## reaction ScCp3(g) + 6 Al(CH3)3(g) → Al3Sc(s) + 3 AlCp(g) + 18 CH3(g)
CCSD(T) with measured sublimation enthalpies and rev-vdW-DF2's formation energy of the solid results
heat of reaction at 298 K (ΔH): 34.37 eV

## W substituting for Al at the Σ3 (111)[1-10] symmetric tilt grain boundary in CsCl-type NiAl, areal solute density 3.52 atoms/nm²
r2SCAN + Landauer transport results
remark: this method missed its lab check on pure metals' clean boundaries; may not be converged
change in specific resistance relative to the clean grain boundary: 0.543 fΩ m²
specific resistance: 1.24 fΩ m²
electron reflection coefficient R (mean): 57.3 %
Landauer conductance per unit area: 0.4612 ×10¹⁵ S/m²

## regular Hf-O bond near the interface of HfO2 on GaAs(110), 1.8 Å into the amorphous HfO2 from interface 1, the upper (110) face of GaAs against HfO2, total charge 0, reaction: Hf-O + H2 → Hf-H + H-O
RPBE results
remark: one path at one site in one model; the reactants have a lower arrangement; the products have a lower arrangement; not checked against measurements
total-energy change from initial to final state: 0.77 eV

## initially adsorbate-free monoclinic ZrO2(001) (restructured, HCl uptake of 0.9 molecules nm⁻²), 1.07 nm² surface cell
r2SCAN+rVV10 results
mean Bader charge of added Cl bonded to 2 Zr: -0.73 e
mean Cl-Zr bond length for added Cl bonded to 2 Zr: 2.668 angstrom

## Zn at the Σ5 (001) twist grain boundary in bcc Mo, 1.01 solute atoms per nm²
PBEsol results
remark: the same calculation in r2SCAN missed its lab check
strongest-binding-site segregation energy, relative to the most stable site in bulk Mo (negative if bound): -0.48 eV

## the reaction CH3CH2OH* → CH3CH2O* + H* on Ir(111) precovered with 2.9 CH2CHCH2 per nm², 1.03 nm² cell
harmonic transition-state theory on optB88-vdW//rev-vdW-DF2 results
remark: the same calculation in rev-vdW-DF2 missed its lab check on clean surfaces' barriers; the layer rearranges into a higher form than its reference, and a lower one may exist
log10 of the backward rate constant in site⁻¹ s⁻¹ at 300 °C and unit coverages: 7.8

## reaction Ru(CH2CHCHCH2)(PhEt)* → Ru(CH2CHCCH2)(PhEt)* + H* on Ru(10-15) precovered with 5.9 O per nm², 1.69 nm² cell, PhEt: ethylbenzene
rev-vdW-DF2 results
remark: this method missed its lab check on clean surfaces' barriers; the layer rearranges into a higher form than its reference, and a lower one may exist; the search may have missed a lower arrangement of the layer; it binds differently on the clean surface
coverage-induced shift of the transition-state energy from its clean-surface value, both relative to the gas phase: 1.70 eV

## amorphous indium gallium oxide with an atomic In:Ga ratio of 3:1, In atom (bonded to 6 O at 2.05 to 2.45 Å), quenched sample no. 7, free of defects
LAK on r2SCAN geometries results
remark: such values missed their lab check, which had only other elements; a learned potential made the glass
¹¹⁵In nuclear quadrupole coupling constant (C_Q): -228 MHz

## alpha-Ga2O3 [R-3c, rhombohedral], N_O, RTA at 300 K, 1×10²⁰ cm⁻³ defects in the +5 charge state, N displaced on relaxation into an interstitial–vacancy-like pair, without phonon–carrier scattering
r2SCAN + T-matrix and Boltzmann transport results
remark: this method missed its lab check on dopants that give free carriers; the defect's scattering is probably a little low
ν at 50% cumulative κL: 1.9 THz
phonon mean free path (MFP) at which cumulative κ reaches 50% of the total: 59 nm

## vitreous Zr2Al2O7, one H2 molecule, at one cell's bottleneck, in a ring of 3 Al, 2 Zr and 5 O atoms, centred 1.17 Å from the nearest atom of the undisturbed glass, closest contact H to O 1.74 Å, at the transition state
r2SCAN+rVV10 results
remark: a learned potential made the glass; bonds of the glass change; for the intact gas, which may also react with the glass; a lower path may be missing
molecular Bader charge: -0.06 e
intramolecular bond distance: 0.759 angstrom
largest single-atom displacement of the glass network: 1.18 angstrom
strain energy E_strain of the host glass: 1.35 eV

## single Pb atom adsorbed on Pd(111)
RPBE results
remark: the same calculation in r2SCAN+rVV10 missed its lab check on metal adatoms; the slab's magnetism may be an artefact
adatom binding energy relative to the free atom (negative = bound): -3.944 eV

## rock salt Zn0.67Mg0.33O with Ce on 2.08% of the cation sites and compensating vacancies on 2.08% of the cation sites, stress-free, one quasi-random Zn30Mg16CeO48 cell
PBEsol results
remark: not checked against measurements
a: 4.267 angstrom

## zinc blende AlN doped with 4.17% Nd on the cation sites, cell and ions relaxed to zero stress, single Al46Nd2N48 SQS cell
r2SCAN+rVV10 results
remark: the same calculation in HSE06 missed its lab check; 4f levels left out
theoretical band gap (counting any defect levels): 3.50 eV

## h-BN, O_N–Si_B center, charge -1, S = 1/2, close to C1 site symmetry, experimental lattice parameters
r2SCAN on HSE06 geometries results
remark: this charge is never the stable one
net spin magnetization summed over all B sites: 0.30 electrons
net spin magnetization summed over all N sites: 0.14 electrons
net spin magnetization summed over all O sites: 0.08 electrons
net spin magnetization summed over all Si sites: 0.48 electrons

## amorphous indium gallium oxide with an atomic In:Ga ratio of 2:1, O atom (neighbours In at 2.08 Å (which has 4 O), In at 2.23 Å (5 O), In at 2.24 Å (6 O); 3.19 Å from the defect) at interstitial H (charge -1; as H on metal; nearest metals In at 1.8 Å, In at 2.0 Å, In at 2.1 Å, Ga at 3.2 Å and In at 3.5 Å)
r2SCAN results
remark: not checked against measurements; a learned potential made the glass; usually not the lowest form at this charge; without the cell's charged background, about 0.2 eV higher per unit of positive charge; with the core hole its sign may differ
initial-state O 1s core-level binding energy shift relative to the O average in the defect-free film: 0.15 eV
initial-state contribution to the O 1s binding energy shift, referenced to the same atom with no defect present: 0.44 eV

## HfZrO4 [Pc], Au on Hf's site, polar orthorhombic phase, Hf and Zr in alternate (001) planes, charge -2, spin 1/2, about C1 symmetry, nucleus: Zr with 7 O at 2.05 to 2.23 Å, 3.44 Å from the atom with the most spin
HSE06 results
remark: hardly checked against measurements for such a metal; the isotropic part is numerically unsure by about 3 MHz; the isotropic part lacks core polarization
smallest-magnitude principal value of the ⁹¹Zr hyperfine tensor: 2.29 MHz
zirconium-91 principal hyperfine coupling (intermediate in magnitude): 2.84 MHz
⁹¹Zr principal hyperfine coupling constant of largest magnitude: 3.30 MHz

## heavily doped GaSb (F-43m) with 1.56% substitution of Ga by Sn ([Sn] = 2.7×10²⁰ cm⁻³), neutral dopants in a periodic supercell, lattice constants fixed at the undoped r2SCAN+rVV10 values, without SOC
r2SCAN results
remark: not checked against measurements
VBM energy of the doped crystal relative to the pristine VBM, after alignment at the host cores: -0.022 eV
retained spectral weight at the valence band maximum (VBM): 100 %
projection of the VBM state onto Sn: 0.3 %
host-core-aligned shift of the conduction band minimum (CBM) with doping: -0.037 eV
CBM spectral weight: 93 %
fraction of the conduction band edge state on tin: 2.5 %

## reaction Si2H6* → 2 SiH3* on Ni/Si-terminated NiSi(111) precovered with 1.9 acac per nm², 1.54 nm² cell, acac: acetylacetonate
rev-vdW-DF2 results
remark: this method missed its lab check on clean surfaces' barriers; the path may rise further; only an estimate, as no saddle converged
forward activation barrier from the adsorbed reactant: 0.48 eV
Ea of the reverse step, with the products adsorbed apart as the reference: 1.64 eV
saddle-point energy with respect to the gaseous reactant: 0.02 eV

## Ti2AlC [P6_3/mmc, hexagonal], vacancy-assisted vanadium migration, from substitutional V on the Al sublattice plus an Al vacancy, the most stable pair having V on an Ti site
r2SCAN results
remark: this method missed its lab check; an upper bound; diffusion in real samples may be far faster
Q with thermal equilibrium vacancies (relative to bulk Al): 3.89 eV

## CaAu2 [Imma, orthorhombic]
r2SCAN results
remark: not checked against measurements
Fermi surface area (both spin channels included): 19.4 Å⁻²
average Fermi velocity: 9.19 ×10⁵ m/s
electronic density of states at the Fermi energy, N(EF): 0.305 states/(eV atom)

## amorphous In-Zn oxide (In:Zn = 1:3), O atom (bonded to 4 Zn at 1.88 to 1.98 Å), defect-free, quenched sample 6
LAK on r2SCAN geometries results
remark: such values missed their lab check; a learned potential made the glass
nuclear quadrupole coupling constant C_Q of ¹⁷O: 1.00 MHz

## amorphous indium gallium oxide with an atomic In:Ga ratio of 1:5, In atom (bonded to 6 O; 2.55 Å from the defect) at interstitial H (charge -1; as a hydroxyl; nearest metals In at 2.5 Å, Ga at 2.6 Å, Ga at 2.6 Å, In at 3.0 Å and Ga at 3.2 Å)
HSE06 on r2SCAN geometries results
remark: such values missed their lab check, which had only other elements; a learned potential made the glass; metals trap two of the electrons, and in HSE06 such forms are almost never as stable as charge +1
¹¹⁵In nuclear quadrupole coupling constant (C_Q): 187 MHz

## AlH(CH3) adsorbed on Al-terminated RuAl(100) precovered with 1.9 tmm per nm², 1.07 nm² cell, tmm: trimethylenemethane
rev-vdW-DF2 results
net Bader charge of the adsorbate: 0.41 e
work-function difference between the surface with and without the adsorbate: -0.10 eV
maximum harmonic vibrational wavenumber of the adsorbate: 2997 cm-1

## gaseous Mo(CO)5(SMe2), name: pentacarbonyl(dimethyl sulfide)molybdenum
ωB97M-V//ωB97X-D3(BJ) results
change in cation energy upon geometry optimization from the neutral structure: -0.31 eV
ΔE for relaxation of the anion from the neutral geometry to a weakly bound fragment complex: -0.56 eV